Simulation summary

the Ca3Sc8In3Se8S8(0001) surface in R-3m, No. 166 was studied in r2SCAN+rVV10, where its work function equals 3.68 eV.
The (100) surface of CoRuSiP in Pmn21 (no spin) was studied in DFT (r2SCAN), where its work function equals 4.78 eV.
Within DFT (r2SCAN), the AcSn3(0001) surface in R-3m, No. 166 is found to have a work function of 3.51 eV.
Within DFT (r2SCAN), the Ti2FeCo(111) surface in Fm-3m, No. 225 is found to have a work function of 3.76 eV.
Within DFT (r2SCAN), the Hf2Zr5B4N4(01-18) surface in R-3m, No. 166 is found to have a work function of 3.45 eV.
the Ti3Mo2Tc2(01-15) surface in R-3m, No. 166 was studied in DFT (r2SCAN), where its work function equals 3.60 eV.
Within DFT (r2SCAN), the (02-21) surface of V2W in P-3m1 is found to have a work function of 4.24 eV.
the HfZrFe4Si2(112) surface in P4/mmm, No. 123 (NSP calculation) was studied in DFT (PBEsol), where its work function equals 4.25 eV.
Within DFT (r2SCAN), the (103) surface of LaNi2Si2 in I4/mmm (no spin) is found to have a work function of 3.62 eV.
the Ir2ZrAl(101) surface in P4/mmm, No. 123 was studied in DFT (r2SCAN), where its work function equals 4.42 eV.
the Cd2Pb3Bi(116) surface in I41/amd, No. 141 was studied in DFT (r2SCAN), where its work function equals 3.96 eV.
The (0001) surface of SnSbSe2S2 in P-3m1 was studied in r2SCAN+rVV10, where its work function equals 5.32 eV.
the Nb2AuN(001) surface in Cmcm, No. 63 was studied in DFT (PBEsol), where its work function equals 4.12 eV.
Within DFT (r2SCAN), the (011) surface of MnP-type PtGe in Pnma is found to have a work function of 4.80 eV.
The (100) surface of ThMnCu4 in F-43m was studied in DFT (r2SCAN), where its work function equals 4.04 eV.
Within DFT (r2SCAN), the α-nickel diarsenide(100) surface (NSP calculation) is found to have a work function of 4.98 eV.
the La2Pt2O7(211) surface in Fd-3m, No. 227 was studied in DFT (r2SCAN), where its work function equals 4.85 eV.
Within DFT (r2SCAN), the IrBe3(10-10) surface in P63/mmc, No. 194 is found to have a work function of 4.63 eV.
Within DFT (r2SCAN), the TiTa2(310) surface in P42/mnm, No. 136 is found to have a work function of 3.89 eV.
the Ti2MoBe(102) surface in P4/mmm, No. 123 was studied in DFT (r2SCAN), where its work function equals 4.32 eV.
the LiPt2Zn(210) surface in Fm-3m, No. 225 was studied in DFT (r2SCAN), where its work function equals 4.17 eV.
Within DFT (r2SCAN), the Lu3HfN4(01-15) surface in R-3m, No. 166 is found to have a work function of 2.45 eV.
The (0001) surface of ScHf6Sn2N6 in P-3m1 was studied in DFT (r2SCAN), where its work function equals 4.93 eV.
Within DFT (r2SCAN), the Ni20Sn2GeB6(311) surface in Fm-3m, No. 225 (NSP calculation) is found to have a work function of 4.89 eV.